optB88-vdW on rev-vdW-DF2 geometries predicts that an ordered monolayer of the aminosilane C22H49NSi (O-H* + R-SiMe2(NMe2) → O-SiMe2R* + HNMe2, R = octadecyl) on hydroxylated rutile SnO2(110), with 4.7 terminal OH and 4.7 bridging OH per nm² (2-molecule cell, 3.11 molecules/nm²) (remark: not checked against measurements; sensitive to the slab's thickness) has a grafting energy per molecule from the vapour onto the ungrafted surface (favourable when negative) of -2.37 eV.

BEEF-vdW on rev-vdW-DF2 geometries predicts that an ordered monolayer of the sulfonic acid C4H10O3S (R-SO3H → RSO3* + H*, R = butyl, H* on a surface anion) on clean MgO(100) surface (2-molecule cell, 4.55 molecules/nm²) (remark: not checked against measurements) has a grafting energy per molecule from the vapour onto the ungrafted surface (favourable when negative) of -1.82 eV.

optB88-vdW on rev-vdW-DF2 geometries gives an ordered monolayer of the carboxylic acid C5H10O2 (R-COOH → RCOO* + ½ H2, R = butyl) on pristine Al(111) (1-molecule cell, 4.84 molecules/nm²) (remark: not checked against measurements; a thicker slab binds a little more weakly) a grafting energy per molecule from the vapour onto the ungrafted surface (favourable when negative) of -2.29 eV.

BEEF-vdW on rev-vdW-DF2 geometries predicts that an ordered monolayer of the amine C12H27N (R-NH2 → RNH2*, R = dodecyl) on uncovered (110) surface of TiO$_2$ with the rutile structure (1-molecule cell, 2.61 molecules/nm²) (remark: not checked against measurements; sensitive to the slab's thickness) has a grafting energy per molecule from the vapour onto the ungrafted surface (favourable when negative) of -1.75 eV.

r²SCAN+rVV10 on rev-vdW-DF2 geometries predicts that an ordered monolayer of the sulfonic acid C12H26O3S (R-SO3H → RSO3* + H*, R = dodecyl, H* on a surface anion) on bare AlN(10-10) (3.24 molecules per nm², 1 per cell) (remark: not checked against measurements) has a grafting energy per molecule from the vapour onto the ungrafted surface (favourable when negative) of -6.16 eV.

optB88-vdW on rev-vdW-DF2 geometries gives an ordered monolayer of the thiol C8H18S (R-SH → RS* + H*, R = octyl, H* on a surface anion) on clean β-Ga$_2$O$_3$(010) (3-molecule cell, 4.37 molecules/nm²) (remark: not checked against measurements; the uncoated surface has a lower, rebuilt form) a grafting energy per molecule from the vapour onto the ungrafted surface (favourable when negative) of -2.81 eV.

r²SCAN+rVV10 on rev-vdW-DF2 geometries predicts that an ordered monolayer of the phosphonic acid C6H2F5O3P (R-PO(OH)2 → RPO3H* + ½ H2, R = pentafluorophenyl) on pristine Pt(111) (2-molecule cell, 3.75 molecules/nm²) (remark: not checked against measurements; includes a rearrangement of the surface) has a grafting energy per molecule from the vapour onto the ungrafted surface (favourable when negative) of -1.51 eV.

optB88-vdW on rev-vdW-DF2 geometries predicts that an ordered monolayer of the sulfonic acid C10H5F17O3S (R-SO3H → RSO3* + ½ H2, R = 1H,1H,2H,2H-perfluorodecyl) on pristine Ag(111) (1-molecule cell, 3.47 molecules/nm²) (remark: not checked against measurements) has a grafting energy per molecule from the vapour onto the ungrafted surface (favourable when negative) of -2.20 eV.

r²SCAN+rVV10 on rev-vdW-DF2 geometries gives an ordered monolayer of the thiol C12H26S (R-SH → RS* + ½ H2, R = dodecyl) on clean TiC(100) surface (1-molecule cell, 3.57 molecules/nm²) (remark: not checked against measurements) a grafting energy per molecule from the vapour onto the ungrafted surface (favourable when negative) of -1.91 eV and a WF of the uncoated surface of 4.56 eV.

optB88-vdW on rev-vdW-DF2 geometries gives an ordered monolayer of the phosphonic acid C6H6F9O3P (R-PO(OH)2 → RPO3H* + H*, R = 1H,1H,2H,2H-perfluorohexyl, H* on a surface anion) on bare ($\bar{1}$11) surface of the monoclinic polymorph of ZrO$_2$ (1-molecule cell, 2.25 molecules/nm²) (remark: not checked against measurements; protons moved, so the layer isn't quite the equation's product) a grafting energy per molecule from the vapour onto the ungrafted surface (favourable when negative) of -4.16 eV.

optB88-vdW on rev-vdW-DF2 geometries predicts that an ordered monolayer of the thiol C6H6S (R-SH → RS* + ½ H2, R = phenyl) on pristine Re(0001) (2-molecule cell, 3.81 molecules/nm²) (remark: not checked against measurements; a ring has leant over, and binds through its carbons) has a grafting energy per molecule from the vapour onto the ungrafted surface (favourable when negative) of -2.37 eV.

r²SCAN+rVV10 on rev-vdW-DF2 geometries predicts that an ordered monolayer of the alcohol C18H38O (R-OH → RO* + ½ H2, R = octadecyl) on pristine Ir(111) (1-molecule cell, 5.24 molecules/nm²) (remark: not checked against measurements; a thicker slab probably binds a little more strongly) has a grafting energy per molecule from the vapour onto the ungrafted surface (favourable when negative) of -1.36 eV.